Simulation summary

| Crystal | System | Functional | Shortest Bi–Mo distance d<sub>min</sub> [Å] | Sheet distortion energy (E<sub>dist</sub>) [eV] |
|---|---|---|---|---|
| lone Bi atom on a free-standing 1H-MoS<sub>2</sub> sheet, one layer thick, with Re substituting for one Mo | saddle-point geometry for through-sheet diffusion | r2SCAN+rVV10 | 2.94 | 8.56 |